RPBE+D3 run on Ga2AlP2As (space group P3m1), Si substituting for P (next to 3 Al and 1 Ga), 1 in 8 (remark: doubtful) finished: net spin magnetization integrated over the cell = 0.208 μ_B, max. atomic spin moment ms = 0.023 μ_B
r2SCAN run on ordered PbGe2.5Si2.5 (space group P3m1, trigonal), neutral H at an interstitial site (H_i), 36-atom cell finished: maximum host-atom displacement = 0.463 angstrom
LDA run on ordered InP0.5As0.5 (space group P3m1, trigonal), Sn atom occupying an In lattice site (Sn_In) (site 3 of 6), 1 in 18 finished: calculated HOMO-LUMO gap = 0.000 eV
MACE-MPA-0 (machine-learned potential) run on Co (space group Fm-3m, cubic), substitutional Cr atom (Cr_Co), 1 in 27 finished: substitutional energy = 0.48 eV
PBE run on TaNO (space group C2/m), (001) surface, 6.4 Å film finished: conduction band minimum below the vacuum level = 4.04 eV
LDA run on 2H-SiC (10-10) (space group P63mc, hexagonal), 5.4 Å film, hydrogen-capped finished: ionisation energy = 5.02 eV
r2SCAN run on marcasite-type CuSe2 (001), 9.5 Å film finished: workfunction = 5.27 eV
PBEsol run on GaAlO3 (space group R-3, rhombohedral), neutral Al-on-Ga antisite (Al_Ga), 40-atom cell finished: average nearest-neighbor outward relaxation at the defect site = -0.051 angstrom, maximum host-atom displacement = 0.064 angstrom
LDA run on Bi2Sb4Te9 (space group P1), P substituting for Te (site 3 of 9), 1 in 18 (remark: doubtful: it includes the strain energy of another functional's geometry) finished: substitutional energy = 1.03 eV
PBEsol run on Sb2Te3 (010) (space group Immm, orthorhombic), 12.5 Å film finished: average distance from each atom to its closest neighbor = 2.946 angstrom, film thickness measured between the outermost atomic centers = 9.684 angstrom, shortest interatomic contact = 2.910 angstrom
PBE run on CoNiAl2, (110)-oriented film, about 8 Å thick finished: calculated Eg = 0.00 eV
SCC-DFTB (tight binding) run on face-centered cubic Ag (111), 11.7 Å film finished: D(E) averaged from about 0.2 eV below to about 0.2 eV above EF = 0.356 states/eV per atom